Within PBEsol, 3C-SiC (#216) is found to have a longitudinal sound velocity v_l (polycrystalline) of 12.10 km/s, a polycrystalline shear wave velocity of 7.630 km/s and a Debye temperature derived from elastic moduli of 1147 K. In the lab, it shows a longitudinal speed of sound of 11.2 km/s (cubic) and a Debye temperature of 1200 K (3C, 300 K). In the lab, SiC (phase not stated) shows a transverse speed of sound of 7.57 km/s (typical polycrystalline ceramic, density 3.16 g/cm3).
Re (Fm-3m) was studied in PBEsol, where its ρ_calc equals 21.18 g/cm³, its average nearest-neighbor distance equals 2.743 Å, its lattice constant a equals 3.880 Å and its average Re-site bond length (12 nearest neighbors) equals 2.743 Å. As measured, Re (P63/mmc) has a density of 21100 kg/m³ (300 K).
Within PBEsol+D3(BJ), SnKAs (#186) is found to have an E_f of -0.42 eV atom⁻¹.
NbWSi4 (#123) was studied in PBEsol, where its atomic volume equals 13.9 Å3/atom.
Within vdW-DF2, WMgPb2O6 (#225) is found to have a CBM effective mass of 1.06 m₀.
Within PBEsol, IrRu (#123) is found to have a basal-plane ρλ of 3.869 10⁻¹⁶ Ω m², a c-axis resistivity–mean free path product of 4.050 10⁻¹⁶ Ω m², an isotropic Poisson ratio (VRH) of 0.227, a longitudinal sound velocity v_l (polycrystalline) of 6.265 km/s, a polycrystalline shear wave velocity of 3.723 km/s and a Debye temperature derived from elastic moduli of 513.3 K.
Within r2SCAN, Ru4AlSi3 (Im-3m) is found to have an average DOS within approximately ±0.4 eV of the Fermi level of 0.201 states/eV per atom.
Within PET-OMat-S (machine-learned potential), VCoSi (F-43m) is found to have a longitudinal sound velocity v_l (polycrystalline) of 7.434 km/s, a polycrystalline shear wave velocity of 4.079 km/s and a Debye temperature derived from elastic moduli of 571.8 K.
Within PBE, ordered Ga0.5Al0.5N (#160) ((0001) biaxial strain, ε = +1.6%) is found to have a directionally averaged hole effective mass (harmonic mean) of 0.476 m₀.
Within LDA, AlB2N3 (#119) ((100) biaxial strain, ε = +0.5%) is found to have a calculated band-gap energy of 3.00 eV.
Within LDA, PbSb2O6-type CaSb2O6 (remark: doubtful) is found to have a directionally averaged hole effective mass (harmonic mean) of 3.008 m₀.
Within r2SCAN, TaN (#194) is found to have an average DOS within approximately ±0.2 eV of the Fermi level of 0.239 states/eV per atom, an isotropically averaged Drude plasma energy of 4.852 eV, an in-plane Drude plasma frequency of 5.011 eV, an intraband plasma frequency ω_p (E ∥ c) of 4.517 eV, a ρ_0λ averaged over transport directions of 15.85 10⁻¹⁶ Ω m² and a basal-plane ρλ of 15.49 10⁻¹⁶ Ω m².